ωB97M-V/SMD//B3LYP-D4 with no outer waters gives In(C2H4NO2)(H2O)4²⁺ (aq) (octahedral, singlet, ligand bound by 1 O on N and 1 carbonyl O, protonated at amide N; ligand, in any protonation state: acetohydroxamate) a Wiberg bond order from In to the ligand's O on N of 0.46, a Wiberg bond order from In to the ligand's carbonyl O of 0.37, a lowest In–O(H2O) WBI of 0.29 and a highest Wiberg bond index (WBI) between In and a coordinated water molecule of 0.32.